Calculated properties

## cobalt disilicide (No. 225), randomly distributed Sn_Si substitutional defects, Si-site fraction 9%, overall site fraction 5.8/100, no phonons, direction-averaged
LDA + Kubo-Greenwood on PBEsol geometries results
remark: the extrapolation to zero broadening is over 20% unsure
residual resistivity: 8.3 μΩ cm
residual resistivity per defect concentration: 1.4 μΩ cm per % of sites

## copper (No. 225), randomly distributed Cl_Cu substitutional defects, defect-to-lattice-site ratio 12.0:100, frozen ions, orientationally averaged
PBEsol + Kubo-Greenwood results
remark: the lattice partly rebuilt itself on relaxing; a cell changed shape, which a film might not allow
residual resistivity: 107 μΩ cm
residual resistivity per defect concentration: 8.9 μΩ cm per % of sites